Mo adatom on free-standing phosphorene by DFT-HSE06 (remark: the same atoms are lower as another defect; not checked against measurements) -> binding energy of the free neutral atom to the sheet (positive if bound) 2.47 eV
atom of phosphorus replacing aluminum at the coincidence interface joining the (111) face of Al₃Sc to the (0001) face of ruthenium, solute replaces Al, solute–interface distance 1.4 Å, concentration 1 atom per 0.87 nm², surface meshes matched 3:13, azimuthal rotation 16.1°, epitaxial strains in Ru of 2.7% and 2.7% by DFT-r2SCAN (remark: not checked against measurements; an idealized interface, with no sites tried inside the Ru) -> E_seg relative to a substitutional site in bulk Al₃Sc (negative if bound) -0.55 eV
isolated neutral N–Cr atom pair, pair energy minus the sum of the isolated-atom energies, lowest state found by scalar-relativistic CCSD(T) (remark: not checked against measurements) -> interatomic potential energy U(r) at r = 0.8 Å 57.79 eV, interatomic potential energy U(r) at r = 0.9 Å 30.63 eV, interatomic potential energy U(r) at r = 1 Å 15.57 eV, interatomic potential energy U(r) at r = 1.1 Å 6.808 eV, interatomic potential energy U(r) at r = 1.2 Å 1.604 eV, interatomic potential energy U(r) at r = 1.3 Å -1.367 eV
gas-phase ion-pair formation e⁻ + TaCl3(NEtMe) → TaCl2(NEtMe)⁺ + Cl⁻ + e⁻ by B2GP-PLYP-D3(BJ)//ωB97X-D3(BJ) (remark: not checked against measurements) -> 0 K thermochemical threshold energy 7.51 eV
Si on Mo's site in a stack of amorphous Al2O3 between Mo(110) electrodes, in the electrode's outer plane at interface 1, at a site bonded to 3 Al + 10 Mo, 8.9×10¹³ per cm² by DFT-PBEsol (remark: one site in one model; includes a wider rearrangement of the stack; only its sign was checked against measurements) -> electron barrier shift (positive for an increase in effective work function) -0.38 eV
polar orthorhombic Hf₀.₅Zr₀.₅O₂ (space group 29) with a cation-site Ti fraction of 6.25%, polar-phase (001) in-plane lattice, ε∥ = +2%, this phase in its lowest-energy epitaxial orientation, single quasirandom Hf₁₅Zr₁₅Ti₂O₆₄ supercell by DFT-PBEsol (remark: not checked against measurements) -> short lattice constant of the pseudocubic cell 4.963 Å, intermediate edge length of the pseudocubic cell 5.114 Å, largest pseudocubic lattice parameter 5.338 Å
the reaction HCN* → CN* + H* on Al-terminated Al3Ta(110) by harmonic transition-state theory on rev-vdW-DF2 (remark: this method missed its lab check on barriers) -> log₁₀ of the forward rate constant kf (s⁻¹) at 200 °C 3.0, log₁₀ of the forward rate constant kf (s⁻¹) at 300 °C 4.9, log₁₀ of the forward rate constant kf (s⁻¹) at 400 °C 6.2, base-10 logarithm of the per-site reverse rate constant in s⁻¹ at 300 °C and unit coverages 7.8, base-10 logarithm of the reactive sticking coefficient at 300 °C -0.9
Si-Si bond scission (Si cluster model: Si(OH)₃-SiH₃, etchant: aqueous HO₂⁻, O-O bond unbroken), 3 extra explicit H2O, [etchant] = 1 M, associative pathway by ωB97M-V/C-PCM//B3LYP-D4 (remark: this method missed its lab check) -> ΔG‡(25 °C, largest rise from reactants or any earlier minimum) 35.9 kJ mol⁻¹, log10 of the Eyring rate constant per bond (s⁻¹) at 25 °C and 1 M etchant 6.5
Sr-site-substituted SrTiO₃ in the perovskite structure (1 Ba per 4 f.u.), (111) film at 0% biaxial strain, space group Pm, pseudocubic axes a ≤ b ≤ c, single domain at 0 K and fixed strain by DFT-PBEsol (remark: the same calculation in r2SCAN+rVV10 missed its lab check; for one orientation of the dopants; the cell is polar, so this may be a frozen ferroelectric's response; omits the quantum motion that keeps real SrTiO3 non-polar) -> directionally averaged static relative permittivity εr 175, out-of-plane ε(0) 205, static εr (E ∥ a) 228, zero-frequency dielectric constant for E ∥ b 148, c-axis static dielectric constant 148
diamond-cubic germanium, substitutional hydrogen atom, q = -3, off-site relaxation to a geometry resembling H_i + neighboring vacancy, w/o free-carrier scattering by PBEsol (partly with r2SCAN force constants) + T-matrix and Boltzmann transport (remark: the same calculation in r2SCAN missed its lab check on dopants that give free carriers; rough, as its electronic state depends on the k-points; the host's gap nearly or wholly closes in this functional; rough, as an atom is too loosely held to be harmonic; sensitive to a small gap between the defect's levels) -> defect density required to reduce the lattice thermal conductivity by 10% at 300 K 1.4e+18 cm⁻³, defect density required to reduce the lattice thermal conductivity by 50% at 300 K 2.6e+19 cm⁻³
amorphous SiO2 with 4.1 OH per nm², full inhibitor layer of (diethylamino)trimethylsilane (bound by SiMe3(NEt2) + H* → SiC3H9* + C4H11N), 1.45 nm² cell, 2.8 molecules per nm² by HSE06-D3(BJ)//r2SCAN+rVV10 (remark: r2SCAN+rVV10 missed its lab check on layers' densities and losses; one patch of a glass that a learned potential made; the slab has a lower form) -> average energy change of the reaction per molecule -1.00 eV, reaction energy for returning the most weakly bound molecule to the layer -0.73 eV
MgO(100) (clean surface), C atom (bonded to 2 C and N) of intact adsorbed aniline, surface coverage 0.71 nm⁻² by r2SCAN ΔSCF on r2SCAN+rVV10 geometries -> C 1s core-electron binding energy (CEBE) from the adsorbate-free substrate's vacuum level on a scale anchored to one measured line 291.02 eV
clean Si(100)-p(2×2) surface with asymmetric dimers, surface Si atom (bonded to 3 Si, and to N of the adsorbate; 0.4 Å below the adsorbate-free surface's top heavy atom; one of 2 alike) beside intact adsorbed SiH(NMe2)3, surface coverage 0.85 nm⁻² by r2SCAN on r2SCAN+rVV10 geometries (remark: at best metastable, as a reacted form is lower) -> ground-state Bader charge of Si 0.22 e, net Bader charge of the core-ionized silicon atom, core-hole charge included -0.63 e, difference between the highest and lowest initial-state Si 2p3/2 shifts of like atoms 0.07 eV
amorphous In-Ga-Zn oxide (In:Ga:Zn = 3:1:2), Zn atom (bonded to 4 O at 1.91 to 2.15 Å), defect-free, quenched sample 6 by HSE06 on r2SCAN geometries (remark: such values missed their lab check; a learned potential made the glass) -> ⁶⁷Zn quadrupole coupling constant (C_Q) -25.6 MHz
PtAl (P213), interstitial N by DFT-PBEsol (remark: not checked against measurements) -> E_f − E_f,min for N sites, Pt-rich limit bounded by zero native defect formation energy 0.00 eV, E_f − E_f,min for N sites, Al-rich limit bounded by zero native defect formation energy 0.95 eV, defect formation energy relative to the lowest-energy N site, with chemical potentials halfway between their extremes 0.00 eV
Sn(NMe2)4 adsorbed on bare Co(0001), adsorbed without dissociation, 0.68/nm² by rev-vdW-DF2 (remark: the same calculation in r2SCAN+rVV10 missed its lab check; at best metastable, as a reacted form is lower in r2SCAN+rVV10) -> adsorption energy, defined as E(adsorbate/surface) − E(surface) − E(free adsorbate) -2.05 eV
amorphous Ga₂O₃ with one O atom replaced by N, Ga–O bond distances of 1.79, 1.86 and 1.98 Å at this oxygen site before the defect is introduced by DFT-r2SCAN (remark: a learned potential made the glass; not checked against measurements, and a related check on crystals missed; the RPA puts such levels lower in energy; one site in one model) -> (+/-) thermodynamic transition level below the conduction band edge 1.52 eV
isolated neutral Ca–Cu atom pair, pair energy minus the sum of the isolated-atom energies, lowest state found by scalar-relativistic ωB97M-V (remark: not checked against measurements) -> interatomic potential energy U(r) at r = 1.8 Å 2.146 eV, interatomic potential energy U(r) at r = 2 Å 0.452 eV, interatomic potential energy U(r) at r = 2.2 Å -0.474 eV
wurtzite GaN with B on 16.7% of the cation sites, (0001) film at -2% biaxial strain, one quasi-random Ga40B8N48 cell by DFT-r2SCAN (remark: not checked against measurements) -> unit-cell parameter a 3.015 Å, c-axis lattice constant 5.101 Å
wurtzite GaN (P63mc), Re on Ga's site, net spin 0 μB at charge +4 and 1 μB at charge +3 by DFT-HSE06 (remark: an unsure charge correction; from an extrapolated curve; such barriers missed their lab check, and real ones can be far lower) -> ΔEb for electron capture, q = +4 (classical, from potential energy curves along the configuration coordinate) 2.37 eV
pristine Cu(111), reaction Ru(EtCp)2 → Ru(EtCp)* + EtCp* (Ru(EtCp)2 = bis(ethylcyclopentadienyl)ruthenium) at a full inhibitor layer of iodoethane (bound by EtI → C2H5* + I*; 2.7 per nm²), less one molecule per cell,, simulation cell cross-section 1.48 nm² by r2SCAN+rVV10 (remark: not checked against measurements; the inhibitors move aside, over an unknown barrier) -> reaction energy from the separated reactants to the adsorbed products -0.30 eV
4H-carborundum, boron-for-carbon substitution complexed with a boron-for-carbon substitution, 4H polytype, charge -1, spin 1/2, on the quasi-cubic site of C and the quasi-cubic site of C, about Cs symmetry, nucleus: C with 4 Si at 1.84 to 1.89 Å, 3.1 Å from the atom with the most spin by DFT-HSE06 -> A(¹³C) principal value (smallest in magnitude) -0.27 MHz, A(¹³C) principal value (second largest in magnitude) -1.19 MHz, largest-magnitude principal component of the carbon-13 HFC tensor 4.83 MHz, core spin-polarisation contribution to the ¹³C Fermi contact term -2.29 MHz
Zn adatom on Ru(0001) by RPBE//rev-vdW-DF2 (remark: the same calculation in rev-vdW-DF2 missed its lab check) -> energy of adsorption (negative = exothermic) -1.18 eV, E_form relative to bulk Zn -0.45 eV
BPSG with an atomic ratio B:P:Si = 3:2:14 (modeled as Si₂₈B₆P₄O₇₅), reaction P=O + H2O → P(OH)-OH of one molecule with one P=O bond, at one 1.45 Å bond picked as typical, with the attacked P bonded to O at 1.45, O at 1.57, O at 1.57 and O at 1.58 Å, and the double bond's O to P at 1.45 Å, the 1st of 2 such by r2SCAN+rVV10 (remark: barely checked against measurements; the glass is a bond-switching model; other bonds change too; probably about 0.2 eV too low, to judge by coupled cluster on molecules; includes the molecule's move from another atom, where it may react more easily) -> reaction barrier measured from the molecule's most stable state beside the bond 1.50 eV
O site occupied by H in a stack of amorphous HfO₂ between two TaN(001) contacts with an extra 4.8 O per nm², N = 8.0×10¹³ cm⁻², 1.9 Å from the electrode's outermost plane at interface 1, site with 2 Hf and 1 Ta bonds by DFT-HSE06 (remark: one site in one model; the defect moves or rebonds away from this site; not checked against measurements) -> formation energy with EF at the electrode Fermi level, relative to H₂ and O₂ molecules 3.67 eV
acid-base equilibrium Ag(NH₂OH)(H₂O)₃⁺ = Ag(NH₂OH)(OH)⁰ + 2 H₂O + H⁺ in aqueous medium, ligand, in any protonation state: hydroxylamine by ωB97M-V/C-PCM//B3LYP-D4 with no outer waters and a literature proton hydration energy (remark: the same calculation in ωB97M-V/SMD missed its lab check) -> acid dissociation constant (pKa) at 25 °C 10.8
diplatinum silicide (Pt₂Si) (I4/mmm, tetragonal), Pt excess of 0.2 at.% by PBEsol + transition-state theory with r2SCAN vibrations (remark: the same calculation in r2SCAN missed its lab check on diffusion in compounds; a lower path may exist) -> activation energy for net-transport (non-tracer) diffusion of Si in the basal plane at 300 °C 2.88 eV, lg(D⊥c/(cm²/s)) of Si, net-transport non-tracer diffusivity, T = 100 °C -41.8, lg(D⊥c/(cm²/s)) of Si, net-transport non-tracer diffusivity, T = 300 °C -28.3, lg(D⊥c/(cm²/s)) of Si, net-transport non-tracer diffusivity, T = 400 °C -24.5
single chromium atom on free-standing graphene with a divacancy whose 4 rim carbons each carry one H by rev-vdW-DF2 on r2SCAN+rVV10 geometries (remark: not checked against measurements; assumes that the spin changes freely) -> energy barrier for passing through the monolayer from the landing site 0.23 eV
bare Pt(111), ordered monolayer of the thiol C6H6S (R-SH → RS* + ½ H2, R = phenyl), 5 molecules per nm², 2 per cell by optB88-vdW on rev-vdW-DF2 geometries (remark: not checked against measurements) -> monolayer formation energy per molecule from the uncoated substrate and the vapor (negative values favorable) -1.57 eV
the gas-phase dissociation SnMe⁺ → Sn⁺ + CH3 by ωB97M-V//ωB97X-D3(BJ) (remark: not checked against measurements) -> energy change on dissociation at 0 K 2.58 eV
atomic I adsorbed on Al/Ni-terminated NiAl(110) precovered with 7.5 Cl per nm², 0.94 nm² cell by rev-vdW-DF2 -> Bader net charge Q_ads -0.44 e, work function change upon adsorption, ΔΦ -0.07 eV, highest-frequency harmonic mode of the adsorbate 109 1/cm
amorphous Hf2Si2O5N2, reaction Hf-N + NH3 → Hf-NH2 + H-N of one molecule with one Hf-N bond, lowest found in a search over such bonds by PBE0-D3(BJ) on r2SCAN+rVV10 geometries (remark: barely checked against measurements; a learned potential made the glass; probably about 0.2 eV too low, to judge by coupled cluster on molecules; the search is unsure in glasses with a metal; the attacked bond doesn't fully break; a higher saddle may lie on the way) -> transition-state energy relative to the gas-phase molecule and pristine glass -0.28 eV